Calculations on a Cl atom (bonded to Al, and to Hf of the surface; one of 2 alike) of intact adsorbed AlCl3 on (001) facet of monoclinic-phase HfO2, fluorinated to 7.6 bridging F per nm² (adsorbate coverage of 0.95 per nm²) with PBEsol ΔSCF on r2SCAN+rVV10 geometries (remark: not checked against measurements; one of several forms of this termination; the surface is metastable, as it has a lower form) yield a Cl 2p3/2 core-electron binding energy shift (ΔCEBE) relative to Cl bound to Al in an isolated AlCl3 molecule of -1.63 eV.